First-principles data

According to r²SCAN on HSE06 geometries, the Cr_Ti defect in tetragonal O3SrTi (I4/mcm) (charge +1, spin 1/2, about C1 symmetry) (remark: some of the distortion may be the host's own) has a sum of Cr atomic spin populations of 1.01 electrons, a sum of O atomic spin populations of -0.03 electrons, a sum of Sr atomic spin populations of 0.00 electrons and a sum of Ti atomic spin populations of 0.02 electrons.